formula  case  method  average distance between the defect B atom and 3 neighboring O atoms [Å]  total spin magnetic moment [μB]
rock-salt magnesium oxide  B_Mg–Ti_Mg center, defect charge +1, C1 point symmetry  r2SCAN meta-GGA  1.404  2